1. Al/Ir-terminated IrAl(110) with adsorbed SiO: r2SCAN+rVV10//rev-vdW-DF2 (remark: the same calculation in rev-vdW-DF2 missed its lab check on binding energies; a pose that displaces a surface atom is lower) harmonic free energy of adsorption at 10 Pa (200 °C) -2.09 eV, harmonic free energy of adsorption at 10 Pa (300 °C) -1.85 eV, harmonic free energy of adsorption at 10 Pa (400 °C) -1.62 eV
2. rutile TiO2 with 1 Pb for Ti and 1 O vacancy in 12 formula units, lowest arrangement found, stress-free, space group Pm, the ideal rutile cell's axes a ≤ b: GGA-PBEsol (remark: not checked against measurements; the rutile cell is partly reconstructed; the rutile cell can't hold a distortion that may lower it; the cell is polar, so this may be a frozen ferroelectric's response; undoped rutile TiO2 comes out much too soft; includes local shifts around the defects) ionic polarization from formal charges 16.0 μC/cm²